HISS predicts that Si substituting for Ge (site 1 of 3) in La2Cu3MnGe4 (space group C222) (1 in 12) has an electronic DOS in a window of about ±0.4 eV centered on the Fermi energy of 0.206 states/eV per atom, a spin polarization ratio near the Fermi energy of 18.10 %, a total spin moment per cell of 12.66 Bohr magnetons and a highest spin moment of any atom of 4.321 Bohr magnetons.
SOGGA gives ZnTi$_3$C$_2$ MAX phase an electronic DOS in a window of about ±0.4 eV centered on the Fermi energy of 0.522 states/eV per atom.
LDA predicts that MgSc2Al9 (space group P4/mmm) has an electronic DOS in a window of about ±0.4 eV centered on the Fermi energy of 0.388 states/eV per atom.
r²SCAN gives a neutral H$_{i}$ center in trigonal Hf$_3$S$_4$Te$_2$ (space group P-3m1) (36 atoms/cell) an electronic DOS in a window of about ±0.4 eV centered on the Fermi energy of 0.235 states/eV per atom.
r²SCAN predicts that a neutral W-on-Mo antisite (next to 8 W) in Nb2W4Mo3 (space group P-3m1) (36-atom cell) has an electronic DOS in a window of about ±0.4 eV centered on the Fermi energy of 0.439 states/eV per atom.
LAK predicts that TaWN (space group P4/nmm) has an electronic DOS in a window of about ±0.4 eV centered on the Fermi energy of 0.220 states/eV per atom.
WC gives orthorhombic NbTaV$_2$O$_8$ (space group Cmm2) an electronic DOS in a window of about ±0.4 eV centered on the Fermi energy of 0.400 states/eV per atom, a spin polarization ratio near the Fermi energy of 96.83 % and a highest spin moment of any atom of 1.410 Bohr magnetons.
PBEsol gives monoclinic CaSr$_9$Si$_6$ (space group C2/m) an electronic DOS in a window of about ±0.4 eV centered on the Fermi energy of 0.552 states/eV per atom.
HSE06 gives orthorhombic Cu$_2$Co$_4$NbTi$_3$ (space group Amm2) an electronic DOS in a window of about ±0.4 eV centered on the Fermi energy of 0.400 states/eV per atom.
r²SCAN predicts that rhombohedral CoInF$_6$ (space group R-3) (remark: doubtful: the cells may differ in a second way, such as a distortion that only some of them made, so their differences needn't come from the stated change) has an electronic DOS in a window of about ±0.4 eV centered on the Fermi energy of 0.347 states/eV per atom.
v2-sregTM gives a neutral V vacancy in VIrO5 (space group C2/c) (28-atom cell) an electronic DOS in a window of about ±0.4 eV centered on the Fermi energy of 0.400 states/eV per atom, a spin polarization ratio near the Fermi energy of 19.82 %, a total spin moment per cell of 3.064 Bohr magnetons and a highest spin moment of any atom of 0.674 Bohr magnetons.
AM05 gives Rh3CuAl2 (space group P4/mmm) an electronic DOS in a window of about ±0.4 eV centered on the Fermi energy of 0.611 states/eV per atom.
PBEsol gives orthorhombic FeW$_3$B$_3$ (space group Cmcm) an electronic DOS in a window of about ±0.4 eV centered on the Fermi energy of 0.516 states/eV per atom.
mBEEF gives monoclinic WTl$_2$Cl$_4$Br$_2$ (space group C2/m) an electronic DOS in a window of about ±0.4 eV centered on the Fermi energy of 0.818 states/eV per atom.
r2SCAN+SOC gives a neutral Pd$_{Ir}$ center in tetragonal Pd$_3$Ir (space group I4/mmm) (32 atoms/cell) an electronic DOS in a window of about ±0.4 eV centered on the Fermi energy of 1.312 states/eV per atom.
PBEsol gives Au substituting for Pd (next to 2 In and 10 Pd) in Pd5In (space group R32) (1 in 20) (remark: doubtful) an electronic DOS in a window of about ±0.4 eV centered on the Fermi energy of 0.876 states/eV per atom.
r2SCAN+rVV10 predicts that Rh substituting for Ni in L12 PtNi3 (space group Pm-3m) (1 in 24) has an electronic DOS in a window of about ±0.4 eV centered on the Fermi energy of 1.121 states/eV per atom, a spin polarization ratio near the Fermi energy of -69.53 %, a total spin moment per cell of 23.01 Bohr magnetons and a highest spin moment of any atom of 0.916 Bohr magnetons.
PBEsol gives a Zn$_{Al}$ center (8-fold site) in tetragonal Al$_3$Fe$_4$Mn (space group P4/mmm) (1-in-12 replacement) (remark: doubtful) an electronic DOS in a window of about ±0.4 eV centered on the Fermi energy of 1.095 states/eV per atom, a spin polarization ratio near the Fermi energy of -3.17 % and a total spin moment per cell of 13.35 Bohr magnetons.
PBEsol predicts that a Ga$_{Pb}$ center in cubic Pb$_6$YSr (space group Fm-3m) (1-in-24 replacement) has an electronic DOS in a window of about ±0.4 eV centered on the Fermi energy of 0.428 states/eV per atom.
LDA gives a neutral Fe$_{Ir}$ center in tetragonal Co$_3$Ir$_4$Fe (space group I4/mmm) (32 atoms/cell) an electronic DOS in a window of about ±0.4 eV centered on the Fermi energy of 1.460 states/eV per atom, a spin polarization ratio near the Fermi energy of -0.32 % and a highest spin moment of any atom of 2.547 Bohr magnetons.
PBEsol gives CaTa26C27 (space group Fm-3m) an electronic DOS in a window of about ±0.4 eV centered on the Fermi energy of 0.293 states/eV per atom.
optB88-vdW gives tetragonal PdVNb$_6$ (space group I4/mmm) an electronic DOS in a window of about ±0.4 eV centered on the Fermi energy of 1.056 states/eV per atom.
rMS-RPBEl predicts that the neutral point defect Te(Se) (site 2 of 2) in Pt3TeSSe4 (space group #143) (supercell size: 27 atoms) has an electronic DOS in a window of about ±0.4 eV centered on the Fermi energy of 0.248 states/eV per atom.
optB88-vdW gives tetragonal ZnAgNi$_{11}$Sb$_3$ (space group P4mm) an electronic DOS in a window of about ±0.4 eV centered on the Fermi energy of 0.780 states/eV per atom.